With SevenNet-0 (machine-learned potential), we obtain for bismuth at the arsenic position (site 3 of 4) in InGa5N2As4 (Pm) (1 out of 8) a substitution energy E_sub of 1.0 eV.
With DFT (PBEsol), we obtain for iron at the silicon position in Co2HfSi2 (I4/mmm) (1 out of 10) a substitution energy E_sub of 2.3 eV.
With DFT (LDA), we obtain for Cl substituting for Se in MgAl2Se4 (I-42m) (1 in 20) (remark: doubtful: it includes the strain energy of another functional's geometry) a substitution energy E_sub of 0.8 eV.
With r2SCAN+SOC, we obtain for cadmium at the magnesium position in Mg2TaPt3 (P4/mmm) (1 out of 8) a substitution energy E_sub of 0.9 eV.
Calculations on iodine at the sulfur position (site 2 of 3) in Mg2Cd2S3Se (P3m1) (1 out of 12) with PBEsol+D3 (remark: doubtful: it includes the strain energy of another functional's geometry) yield a substitution energy E_sub of 2.0 eV.
Calculations on gold at the magnesium position in cubic MgO2 (1 out of 16) with DFT (PBEsol) yield a substitution energy E_sub of 7.6 eV.
With hybrid DFT (HSE06), we obtain for Zn substituting for B (next to 2 N) in B5N2P2As (I-4m2) (1 in 25) (remark: doubtful: it includes the strain energy of another functional's geometry) a substitution energy E_sub of 0.7 eV.
Calculations on indium at the aluminum position (site 3 of 5) in ZnGa3Al12 (P4/mmm) (1 out of 24) with DFT (r2SCAN) yield a substitution energy E_sub of 0.7 eV.